DFT results

r²SCAN gives AgNaF3 in Pnma, #62 a ρ of 4.50 g/cc, a formation energy with respect to competing phases of 22 meV atom⁻¹ and a crystal binding energy relative to isolated atoms of 3.29 eV/atom.
r2SCAN+rVV10 predicts that NiCuS6 in P2/m, #10 has an average volume per atom of 17.2 A^3/atom.
r2SCAN+rVV10 predicts that TcKF5 in C2/c, #15 has a net spin moment of 0.00 μB/atom.
r2SCAN+D4 predicts that NbTeBr3 in P2/c, #13 has an average volume per atom of 30.6 A^3/atom.
r²SCAN predicts that Ta2O3I4 in I4132 has a net spin moment of 0.00 μB/atom.
r²SCAN gives FeCuP in P4/nmm a ρ of 6.92 g/cc, a crystal binding energy relative to isolated atoms of 4.17 eV/atom and a density of states at the Fermi level of 0.196 per eV per atom.
r2SCAN+U fit to orders gives Fe4O5 in Cmcm (transition: Néel) a Weiss temperature θ from a fit to spin-configuration energies of -368 K.
r²SCAN predicts that Ti2K2O5 in C2/m, #12 has a calculated band gap of 3.80 eV.